Calculated properties

Ta4Mo3 (space group C2/m, #12), -1% (001) biaxial strain by r²SCAN => average volume per atom 16.7 Å³/atom